Na2SnBi5 in I4/mmm was studied in WC (remark: doubtful: the cell and its end members may not have kept one structure), where its formation energy referenced to the Pm-3m phases of NaSn3 and NaBi3 equals 1.050 meV/atom.